Computed values

Q: What does HSE06 give for the point defect Cu_Si in 4H-silicon carbide (4H polytype, charge -2, spin 1/2, on the hexagonal site of Si, about Cs symmetry, nucleus: C with 4 Si at 1.88 to 1.91 Å, 4.75 Å from the atom with the most spin, mean of 2 alike)?
A: The smallest-magnitude principal component of the carbon-13 HFC tensor is 5.44 MHz, the intermediate-magnitude principal value of the ¹³C hyperfine tensor is 5.49 MHz, the largest-magnitude principal value of the ¹³C hyperfine tensor is 16.8 MHz and the core spin-polarisation contribution to the ¹³C Fermi contact term is -4.08 MHz.

Q: What does HSE06 give for the point defect O_C in cubic diamond (carbon) (charge -1, spin 1/2, about Cs symmetry, nucleus: C with 4 C at 1.47 to 1.55 Å, 1.47 Å from the atom with the most spin, mean of 2 alike)?
A: The smallest-magnitude principal component of the carbon-13 HFC tensor is -22.9 MHz, the intermediate-magnitude principal value of the ¹³C hyperfine tensor is -25.4 MHz, the largest-magnitude principal value of the ¹³C hyperfine tensor is -26.1 MHz and the core spin-polarisation contribution to the ¹³C Fermi contact term is 3.14 MHz.